Simulation summary

harmonic transition-state theory on r2SCAN+rVV10//rev-vdW-DF2 run on reaction SiH4* + F* → SiH3* + HF* on Ru/Si-terminated CsCl-type RuSi(110) precovered with 12.3 F per nm², in-plane cell area 0.97 nm² (remark: the same calculation in rev-vdW-DF2 missed its lab check on clean surfaces' barriers; the surface itself rearranges; the layer rearranges into a lower form than its reference; an adsorbed state may be short-lived; only a state on top of the layer, and a chemisorbed one may have been missed; it may split as it lands; the layer has a lower arrangement that the search missed; may include a further rebuilding of the surface) finished: log10 of the forward rate coefficient in s⁻¹ per surface site at 200 °C, for unit coverages of the reactants = -0.3, log10 of the forward rate coefficient in s⁻¹ per surface site at 300 °C, for unit coverages of the reactants = 1.6, log10 of the forward rate coefficient in s⁻¹ per surface site at 400 °C, for unit coverages of the reactants = 3.0